Simulation summary

1. W2MoVS8 in Pmm2: GFN1-xTB (tight binding) density of states within about 0.4 eV of the Fermi energy 0.385 states/eV per atom, polycrystalline shear modulus in the Voigt-Reuss-Hill approximation 26.15 GPa, Young's modulus E in the Hill approximation 67.29 GPa, polycrystalline Poisson's ratio ν (Hill average) 0.287
2. AuAg2CuIn12 in Pmm2, at 1 GPa: r²SCAN density of states within about 0.4 eV of the Fermi energy 0.321 states/eV per atom